Calculated properties

layer of adsorbed CH3O on Si-terminated TiSi(210) (lattice parameters b < c < a), surface cell area 0.97 nm²
functional: rev-vdW-DF2
remark: the surface itself rearranges; at best metastable in rev-vdW-DF2; may be far too high, as forms that rebuild the surface were set aside
φ (coverage 14.4 nm⁻²): 2.30 eV
average QTAIM (Bader) charge per adsorbate at 14.4 nm⁻²: -0.80 e

freestanding ZrO2 membrane with (100) faces and 3 cation layers, derived from the tetragonal P42/nmc polymorph, 3.6 x 3.6 x 5.2 Å reference cell for hkl, uncovered surfaces
functional: HSE06 on r2SCAN+rVV10 geometries
remark: not checked against measurements
polymorph energy of the bulk from which the slab was cut, measured from the monoclinic (P21/c) bulk: 95.3 meV per cation

decomposition of chemisorbed or physisorbed CH3CHNHCH3 to surface-bound CH3CNHCH3 and H on Ni/Si-terminated NiSi(111)
functional: r2SCAN+rVV10//rev-vdW-DF2
remark: the same calculation in rev-vdW-DF2 missed its lab check; the barrier may be too low, as DFT didn't follow the whole path
activation energy from the adsorbed reactant: 1.25 eV

gas-phase dissociation SiMe2(NiPr2)⁺ → SiMe2⁺ + NiPr2
functional: ωB97M-V//ωB97X-D3(BJ)
remark: not checked against measurements
ΔE_diss(0 K): 5.32 eV

gas-phase reaction Hf(GeH3)Cl3 → HfCl3 + GeH3
functional: PBE0-D3(BJ)
Hf-Ge bond length to the leaving ligand in the reactant: 2.717 angstrom
Σ(Wiberg-Mayer bond orders) to the leaving ligand: 0.90
relaxed bond stiffness (inverse compliance) of the bond being cleaved: 120 N/m
q_Bader(leaving ligand) in the reactant: -0.38 e
bond snapping energy (electronic, unrelaxed fragments): 272 kJ/mol

bare AlN(10-10), band of the C-H stretch of CH3 bonded to Al and Si (one mode per cell) at the reacting site after the step SiMe3(NMe2) → SiMe3* + NMe2*, cell area 0.9 nm²
functional: PBEsol
remark: the product may have lower forms
harm. freq.: 2989 1/cm

amorphous HfO2 with 6.7 OH per 100 Å² of surface, tetrakis(dimethylamido)hafnium adsorbed on a full inhibitor layer of chlorotrimethylsilane (bound by SiMe3Cl + H* → SiC3H9* + HCl; 2.5 per nm²), 1.19 nm² surface unit cell, gas-phase pressure of 10 Pa
functional: transition-state theory on optB88-vdW//r2SCAN+rVV10
remark: not checked against measurements; one patch of a glass that a learned potential made; with estimated vibrations
log₁₀ of the equilibrium fractional surface coverage of the undissociated molecule at 250 °C, reactions excluded: -4.6

dissociation of gaseous GeBr2I⁺ into GeBrI and Br⁺
functional: ωB97M-V//ωB97X-D3(BJ)
remark: not checked against measurements
ΔE_diss(0 K): 5.24 eV

H at an interstitial site in amorphous In-Ga-Zn oxide (In:Ga:Zn = 2:2:1 at. ratio), S4 (168-atom structural model)
functional: HSE06
remark: a learned potential made the glass; the activation energy is too high, to judge by measurements
minimax barrier for long-range diffusion starting at the lowest-energy site, charge state +1: 1.27 eV

gas-phase dissociation IrCp(CO)(NMe3)⁻ (in loosely held pieces) → Ir(CO)(NMe3) + Cp⁻
functional: ωB97M-V//ωB97X-D3(BJ)
remark: not checked against measurements
ΔE_diss(0 K): 1.34 eV

SiHBr3 adsorbed on the Si-terminated Mo3Si(110) surface
functional: optB88-vdW//rev-vdW-DF2
remark: the same calculation in rev-vdW-DF2 missed its lab check; some starts fell apart, so it may be short-lived
Ead (negative = bound): -0.66 eV
formation energy E_f with respect to gaseous HBr, SiH4 and H2: -3.02 eV

single Ca atom on bicrystalline freestanding monolayer h-BN, 21.8° tilt boundary, 5-7 ring structure with B-B bonds
functional: rev-vdW-DF2 on r2SCAN+rVV10 geometries
remark: not checked against measurements
energy barrier for penetration through the sheet from above, measured from the landing site: 5.07 eV
Eb(bottom→top) through the sheet, referenced to the landing site: 5.09 eV

amorphous phase of In-Ga-Zn-O with 4:1:1 cation stoichiometry, Ga atom (bonded to 4 O at 1.81 to 1.91 Å), quenched sample no. 2, free of defects
functional: r2SCAN with semicore states
remark: such values missed their lab check; a learned potential made the glass
NQCC C_Q for Ga-71: 18.6 MHz

gas-phase EI fragmentation pathway BCl3(NH3) + e⁻ → BCl2(NH3) + Cl⁺ + 2e⁻
functional: CCSD(T)//ωB97X-D3(BJ)
remark: not checked against measurements
0 K thermochemical threshold energy: 17.87 eV

Rh_2 cluster on the clean Ta-terminated θ-TaN(0001) surface, most stable cluster geometry obtained, surface reaction not included
functional: RPBE
remark: the same calculation in r2SCAN+rVV10 missed its lab check
island binding energy per atom with respect to well-separated adatoms (> 0 if bound): -0.11 eV
energy cost of splitting off one atom as an isolated adatom: -0.23 eV
formation energy per atom with respect to bulk metal: -1.11 eV
binding energy per atom relative to free atoms (positive = bound): 6.09 eV

rutile TiO2 with 2 Al for Ti and 1 O vacancy in 8 formula units, lowest arrangement found, (101) film at 0% biaxial strain, space group Cm, the ideal rutile cell's axes
functional: PBEsol on r2SCAN+rVV10 geometries
remark: this method missed its lab check
clamped-ion permittivity ε∞,a: 5.57
clamped-ion permittivity along the b axis: 5.58
cc component of the high-frequency dielectric tensor ε∞: 6.51